First-principles data

At the DFT (PBEsol) level, orthorhombic Al3GaGd in Fmm2 shows a magnetic moment per atom of 1.38 μB/atom.
According to PBEsol+SOC, Mn5Al3 in Im-3m has a magnetic moment per atom of 1.69 μB/atom.
According to AM05, cubic AlCrNiTi in F-43m (+1.2% strain applied along the [001] axis) has a magnetic moment per atom of 0.27 μB/atom.
According to HSE06 hybrid DFT, trigonal Hf2Se8SnV in P3m1 has a magnetic moment per atom of 0.08 μB/atom.
According to DFT-LDA, D022-GaMn3 (+2% strain applied along the [001] axis) has a magnetic moment per atom of 0.47 μB/atom. Experimentally, unstrained GaMn3 (D022, I4/mmm) has a saturation moment per atom of 0.26 μB.
According to BEEF-vdW, tetragonal CrIr8Mo in P4/m has a magnetic moment per atom of 0.17 μB/atom.
According to BEEF-vdW, tetragonal F2Fe2OPb2S2 in I4/mmm (biaxial ε_∥ = -1%, (001) plane) has a magnetic moment per atom of 0.88 μB/atom.
According to DFT-LDA, Co4PtNi in P6/mmm (at 9 GPa) has a magnetic moment per atom of 1.30 μB/atom.
According to PBEsol+SOC, Ni2CoGa in F-43m has a magnetic moment per atom of 0.43 μB/atom.
At the PBEsol+SOC level, AlB2Mn2 MAB phase in Cmmm shows a magnetic moment per atom of 0.16 μB/atom.
According to r2SCAN meta-GGA, tetragonal Cu2NiS4Sn in I-4 has a magnetic moment per atom of 0.24 μB/atom.
At the r2SCAN+rVV10 level, tetragonal CoCsO2 in P4/nmm (remark: not the ground state; doubtful: it relaxed to a cell whose proportions differ from the given one's by over 8%) shows a magnetic moment per atom of 1.00 μB/atom.
According to DFT (PBEsol), orthorhombic Br5ClNa2V2 in Amm2 (remark: not the ground state; doubtful: two programs disagree under PBEsol) has a magnetic moment per atom of 0.60 μB/atom.
At the DFT (PBEsol) level, tetragonal GeMnSr in P4/nmm (-2% strain applied along the [001] axis) shows a magnetic moment per atom of 0.73 μB/atom.
At the BEEF-vdW level, D019 WCo3 in P63/mmc (-3% uniaxial strain along [0001], other dimensions held) shows a magnetic moment per atom of 0.23 μB/atom.
According to MS-B86bl, tetragonal CdCu2O4Zn in P-42m has a magnetic moment per atom of 0.25 μB/atom.